DFT results

According to PBEsol, a sheet of SnSTe has a WF of 5.10 eV. At the LDA level, a sheet of CoNbS4 shows a WF of 5.38 eV. According to PBE+SOC, a sheet of MoReS2Se2 (remark: doubtful) has a WF of 4.69 eV. At the revPBE level, a sheet of HfZrNbSe6 (biaxial strain ε∥ = +0.75%) shows a WF of 5.04 eV. At the PBE level, a sheet of SnMoTe4 (remark: doubtful) shows a WF of 4.42 eV. According to PBE, a sheet of WPtSe4 has a WF of 4.87 eV. According to PBEsol, a sheet of TaNbS4 has a WF of 6.05 eV. According to PBEsol, a sheet of SnBi2Se4 (remark: doubtful) has a WF of 4.98 eV. According to PBE, a sheet of NbS2 has a WF of 5.31 eV. At the r²SCAN level, a sheet of Ti2SSe3 (-0.75% in-plane uniaxial strain perpendicular to the shortest lattice vector) shows a WF of 5.42 eV. At the LDA level, a sheet of TaInPBr (remark: doubtful) shows a WF of 3.88 eV. According to PBE, a sheet of iron monosulfide (FeS) has a WF of 4.85 eV. At the rVV10 level, a sheet of W4STe7 shows a WF of 4.47 eV. According to PBE, a sheet of W2ReS3Se3 (remark: doubtful) has a WF of 3.89 eV. According to PBE, a sheet of WPI (biaxial strain ε∥ = -1.5%) (remark: doubtful) has a WF of 3.04 eV. At the PBE level, a sheet of Sn2CrMoTe6 (using the Ge2CrMoTe6 cell parameters) shows a WF of 4.75 eV. At the PBEsol level, a sheet of molybdenum(IV) selenide (MoSe2) (biaxial strain ε∥ = +1.5%) shows a WF of 5.18 eV. At the HSE06 level, a sheet of VTe2 (+2% biaxial strain in its plane) (remark: doubtful: this k-mesh is coarse for a metal) shows a WF of 5.13 eV. At the PBE level, a sheet of TaNbMo2Se8 shows a WF of 5.44 eV. At the PBE+U level, a sheet of ferrous chromate (FeCrO4) (-1.5% in-plane uniaxial strain perpendicular to the shortest lattice vector) (remark: doubtful) shows a WF of 7.52 eV. According to HSE06, a sheet of FeTe (on the lattice of FeSe) (remark: doubtful: this k-mesh is coarse for a metal) has a WF of 4.89 eV. According to PBE+D3(BJ), a sheet of CuSnO2 (uniaxial strain of +2% parallel to the shortest primitive vector, no Poisson relaxation) (remark: doubtful) has a WF of 4.98 eV. According to rev-vdW-DF2, a sheet of NbWS4 has a WF of 6.11 eV. According to PBE, a sheet of ZrSnTe4 (+2% biaxial strain in its plane) has a WF of 5.40 eV.